According to HSE06, the (B_Al–Zr_Al) defect complex in AlN (charge 0, spin 1/2, about C1 symmetry, nucleus: Al with 4 N at 1.87 to 1.94 Å, 2.89 Å from the atom with the most spin) (remark: the isotropic part lacks core polarization) has a smallest-magnitude principal value of the ²⁷Al hyperfine tensor of 1.83 MHz, a principal ²⁷Al hyperfine coupling of second-largest magnitude of -5.62 MHz and a largest-magnitude principal value of the ²⁷Al hyperfine tensor of -6.38 MHz.